LaYIrGa (Amm2)
functional: HSE06
remark: doubtful: it includes the strain energy of another functional's geometry
ΔEf: -0.75 eV per atom

Fe4As4Sb3P (Cm)
functional: MS0
ΔEf: -0.17 eV per atom